[derived from HSE06, and from the Bethe-Salpeter equation (on r2SCAN's bands, from G0W0's gap), with any spin-orbit correction] F4 Rb1 Sc1 [Cmcm]: spin-orbit-corrected transition energy of the lowest dipole-allowed exciton = 8.60 eV
[derived from HSE06, and from the Bethe-Salpeter equation (on r2SCAN's bands, from G0W0's gap), with any spin-orbit correction] rock-salt BaO [Fm-3m]: spin-orbit-corrected transition energy of the lowest dipole-allowed exciton = 3.62 eV